compound & space group & case & method & remark & formation energy E$_f$ [eV] \\
\hline
monoclinic Ga$_3$Al$_3$PAs$_5$ & Pm & neutral Ga vacancy defect (Vac$_{\mathrm{Ga}}$) (next to 3 As and 1 P), 24-site supercell, all Δμ = 0 relative to the elemental phases & HSE & doubtful: it includes the strain energy of another functional's geometry & 4.42 \\